Simulation summary

| Crystal | Symmetry | Case | Functional | Remark | Substitution energy [eV] |
|---|---|---|---|---|---|
| Si4 Zr5 | P63/mcm, No. 193 | In at the Si position (13-fold site), 1 of 16 replaced | vdW-DF-cx | doubtful: it includes the strain energy of another functional's geometry | 1.44 |